Simulation summary

| crystal | space group | case | method | remark | result |
|---|---|---|---|---|---|
| diamond cubic Si | Fd-3m | interstitial W, with the pure elements as reservoirs | HSE06 | a lower state may be missing; a hybrid suits this metal reservoir poorly; not checked against measurements | formation energy with Fermi level in mid gap 3.49 eV; most stable charge with Fermi level in mid gap 0.00 e; formation energy with Fermi level at valence band top (charge +1) 3.11 eV; formation energy with Fermi level at valence band top (charge 0) 3.49 eV |
| gaseous TiCpCl2⁻ | - | triplet, anion of: dichloro(cyclopentadienyl)titanium | ωB97X-D3(BJ) | - | zero-point energy 2.339 eV |